{"formula": "Mg4Au3Bi", "sg": "R-3m", "case": "neutral C interstitial, 32-atom cell, from the pure elements", "xc": "GGA-PBEsol", "ΔEf [eV]": 2.89}
{"formula": "Y2Ni4SnGe3", "sg": "P-4m2", "case": "point defect Ge_Ni⁰ (site 2 of 3), 30-atom simulation cell, with respect to the elemental phases", "xc": "r2SCAN+rVV10", "remark": "doubtful", "ΔEf [eV]": 0.94}
{"formula": "Y6TaNbO14", "sg": "C2/m", "case": "point defect V_Y⁰ (site 3 of 3), 44-atom simulation cell, with respect to the elemental phases", "xc": "HSE06 hybrid DFT", "ΔEf [eV]": 13.91}
{"formula": "ScRh2PtB", "sg": "P4/mmm", "case": "point defect Rh_Pt⁰, 30-atom simulation cell, with respect to the elemental phases", "xc": "r2SCAN meta-GGA", "ΔEf [eV]": 0.15}
{"formula": "CsH6AsC2Se2", "sg": "C2/c", "case": "point defect V_Cs⁰, 48-atom simulation cell, with respect to the elemental phases", "xc": "r2SCAN+rVV10", "ΔEf [eV]": 4.47}
{"formula": "Ti2Ru3Ga", "sg": "P4/mmm", "case": "neutral Ti vacancy, 24-atom cell, from the pure elements", "xc": "HSE06 hybrid DFT", "remark": "doubtful: it includes the strain energy of another functional's geometry", "ΔEf [eV]": 6.32}
{"formula": "Cs2MoF6", "sg": "P-3m1", "case": "point defect H_i⁰, 27-atom simulation cell, with respect to the elemental phases", "xc": "r2SCAN meta-GGA", "ΔEf [eV]": 0.89}
{"formula": "MgCu2SnSe4", "sg": "I-42m", "case": "neutral Se vacancy, 32-atom cell, from the pure elements", "xc": "SOGGA", "remark": "doubtful: it includes the strain energy of another functional's geometry", "ΔEf [eV]": 1.54}
{"formula": "IrAgCu6", "sg": "P4/mmm", "case": "point defect Cu_Ir⁰, 32-atom simulation cell, with respect to the elemental phases", "xc": "r2SCAN+SOC", "ΔEf [eV]": -0.53}
{"formula": "Zr4N", "sg": "Pm-3m", "case": "point defect V_Zr⁰ (12-fold site), 40-site supercell, μ_N at the N-rich limit", "xc": "vdW-DF3-opt2", "remark": "doubtful", "ΔEf [eV]": 1.28}
{"formula": "PdAu3Al", "sg": "C2/m", "case": "neutral Pd-on-Au antisite (next to 1 Al, 7 Au and 4 Pd), 30-atom cell, from the pure elements", "xc": "r2SCAN meta-GGA", "ΔEf [eV]": -0.29}
{"formula": "W3MoSi2C6", "sg": "P3m1", "case": "neutral Si vacancy (site 1 of 2), 48-atom cell, from the pure elements", "xc": "r2SCAN meta-GGA", "ΔEf [eV]": 4.14}